Calculated properties

PtFe$_2$ (space group C2/m, No. 12) was studied in PBE, where its average distance from the Fe site to its 12 nearest neighbors equals 2.658 Å.
Within PBE, ordered FeGa$_{0.6}$Al$_{0.4}$ (space group C2/m, No. 12) is found to have an average distance from the Fe site to its 12 nearest neighbors of 2.617 Å.